formula & system & method & remark & ²H quadrupole coupling constant C_Q [MHz] & electric field gradient asymmetry parameter \\
\hline
non-crystalline InGaZnO4 & H atom (neighbours Ga at 1.54 Å (which has 3 O); nearest O at 2.39 and 2.78 Å) at an O vacancy with one H 2.3 Å away (charge -1; as H on metal; the missing O was bonded to 1 In and 2 Ga; the metals nearest to the vacant site are Ga at 1.5 Å, Zn at 1.6 Å, Zn at 2.3 Å, Ga at 2.5 Å and Ga at 3.0 Å) & r²SCAN & such values missed their lab check, which had only other elements; a learned potential made the glass; metals trap two of the electrons, and in HSE06 such forms are almost never as stable as charge +1 & 0.077 & 0.08 \\
non-crystalline Ga-Zn oxide of metal composition Ga:Zn = 2:1 & H atom (of a hydroxyl; nearest O at 0.998 and 1.78 Å; its O has Ga at 1.88 Å (which has 4 O), Ga at 1.89 Å (4 O)) at an O vacancy holding two H (charge +2; as one H on metal and a hydroxyl; the missing O was bonded to 2 Ga and 2 Zn; nearest metals Ga at 1.9 Å, Zn at 1.9 Å, Ga at 2.4 Å, Zn at 2.5 Å and Zn at 3.3 Å) & HSE06 on r2SCAN geometries & such values missed their lab check, which had only other elements; a learned potential made the glass & 0.200 & 0.10 \\
amorphous In-Ga-Zn oxide (In:Ga:Zn = 1:4:1) & H atom (neighbours Ga at 1.68 Å (which has 4 O), Zn at 1.86 Å (4 O); nearest O at 2.44 and 2.47 Å) at interstitial H (charge -1; as H on metal; nearest metals Ga at 1.7 Å, Zn at 1.9 Å, Zn at 2.6 Å, Ga at 3.1 Å and Ga at 3.3 Å) & LAK on r2SCAN geometries & such values missed their lab check, which had only other elements; a learned potential made the glass; usually not the lowest form at this charge & 0.043 & 0.53 \\
non-crystalline In-Zn oxide of metal composition In:Zn = 1:2 & H atom (neighbours In at 1.84 Å (which has 5 O), Zn at 1.87 Å (4 O); nearest O at 2.45 and 2.80 Å) at an O vacancy holding one H (charge +1; as H on metal; the missing O was bonded to 3 In and 2 Zn; nearest metals Zn at 1.9 Å, In at 2.1 Å, In at 2.5 Å, In at 2.7 Å and Zn at 2.7 Å) & LAK on r2SCAN geometries & such values missed their lab check, which had only other elements; a learned potential made the glass & 0.048 & 0.44 \\
amorphous multicomponent oxide with In, Ga and Zn cations in a mole ratio of 2:3:1 & H atom (of a hydroxyl; nearest O at 1.023 and 1.49 Å; its O has Ga at 1.86 Å (which has 4 O), In at 2.11 Å (6 O)) at interstitial H (charge +1; as a hydroxyl; nearest metals Ga at 2.3 Å, In at 2.6 Å, In at 2.7 Å, In at 2.9 Å and In at 2.9 Å) & HSE06 on r2SCAN geometries & such values missed their lab check, which had only other elements; a learned potential made the glass & 0.143 & 0.18 \\
amorphous multicomponent oxide with In, Ga and Zn cations in a mole ratio of 10:1:1 & H atom (of a hydroxyl; nearest O at 0.989 and 1.79 Å; its O has In at 2.14 Å (which has 6 O), In at 2.25 Å (6 O), In at 2.30 Å (6 O)) at interstitial H (charge +1; as a hydroxyl; nearest metals In at 2.4 Å, In at 2.6 Å, In at 2.7 Å, In at 2.8 Å and In at 3.1 Å) & r²SCAN & such values missed their lab check, which had only other elements; a learned potential made the glass & 0.225 & 0.06 \\
non-crystalline Ga-Zn oxide of metal composition Ga:Zn = 5:1 & H atom (neighbours Ga at 1.55 Å (which has 3 O), Ga at 2.13 Å (4 O); nearest O at 2.48 and 2.81 Å) at an O vacancy holding one H (charge +1; as H on metal; the missing O was bonded to 3 Ga; nearest metals Ga at 1.8 Å, Ga at 2.3 Å, Ga at 3.1 Å, Zn at 3.1 Å and Ga at 3.5 Å) & r²SCAN & such values missed their lab check, which had only other elements; a learned potential made the glass & 0.078 & 0.21 \\
amorphous In-Ga-Zn oxide (In:Ga:Zn = 2:1:2) & H atom (neighbours In at 1.87 Å (which has 5 O), Zn at 1.93 Å (4 O); nearest O at 2.58 and 2.66 Å) at an O vacancy holding one H (charge -1; as H on metal; the missing O was bonded to 1 In, 1 Ga and 1 Zn; nearest metals Ga at 1.8 Å, Zn at 1.9 Å, Zn at 2.5 Å, In at 2.7 Å and Ga at 3.6 Å) & LAK on r2SCAN geometries & such values missed their lab check, which had only other elements; a learned potential made the glass; it may ionize in a larger cell; metals trap two of the electrons, and in HSE06 such forms are almost never as stable as charge +1 & 0.035 & 0.72 \\
amorphous In-Ga oxide (In:Ga = 1:1) & H atom (neighbours In at 1.81 Å (which has 5 O); nearest O at 2.48 and 2.50 Å) at an O vacancy holding one H (charge -1; as H on metal; the missing O was bonded to 2 In and 1 Ga; nearest metals Ga at 1.5 Å, In at 1.8 Å, In at 2.3 Å, Ga at 3.0 Å and Ga at 3.3 Å) & r²SCAN & such values missed their lab check, which had only other elements; a learned potential made the glass; it may ionize in a larger cell; metals trap two of the electrons, and in HSE06 such forms are almost never as stable as charge +1 & 0.043 & 0.32 \\
amorphous Ga-Zn oxide (Ga:Zn = 1:1) & H atom (neighbours Ga at 1.65 Å (which has 3 O), Zn at 1.78 Å (3 O); nearest O at 2.78 and 2.88 Å) at an O vacancy holding one H (charge +1; as H on metal; the missing O was bonded to 2 Ga and 1 Zn; nearest metals Zn at 1.9 Å, Ga at 2.0 Å, Ga at 3.1 Å, Zn at 3.3 Å and Zn at 3.5 Å) & r²SCAN & such values missed their lab check, which had only other elements; a learned potential made the glass & 0.071 & 0.23 \\
non-crystalline In-Ga oxide of metal composition In:Ga = 3:1 & H atom (of a hydroxyl; nearest O at 0.979 and 1.89 Å; its O has Ga at 2.00 Å (which has 6 O), In at 2.14 Å (6 O)) at interstitial H (charge +1; as a hydroxyl; nearest metals Ga at 2.5 Å, In at 2.5 Å, Ga at 2.7 Å, In at 2.7 Å and Ga at 3.0 Å) & r²SCAN & such values missed their lab check, which had only other elements; a learned potential made the glass; includes a lasting rearrangement of the glass & 0.249 & 0.10 \\
non-crystalline Ga-Zn oxide of metal composition Ga:Zn = 1:5 & H atom (neighbours Zn at 1.64 Å (which has 3 O), Zn at 1.72 Å (3 O); nearest O at 2.30 and 2.62 Å) at interstitial H (charge -1; as H on metal; nearest metals Zn at 1.6 Å, Zn at 1.7 Å, Zn at 3.1 Å, Zn at 3.5 Å and Ga at 3.5 Å) & r²SCAN & such values missed their lab check, which had only other elements; a learned potential made the glass; usually not the lowest form at this charge; includes a lasting rearrangement of the glass & 0.044 & 0.87 \\